{"formula": "the gas-phase oxidative addition Ir(hfac)(CO)2 + CH3OH → IrH(CH3O)(hfac)(CO)2", "case": "hfac: hexafluoroacetylacetonate", "xc": "ωB97X-D3(BJ)", "Hirshfeld charge at the Ir center of the product [e]": 0.30}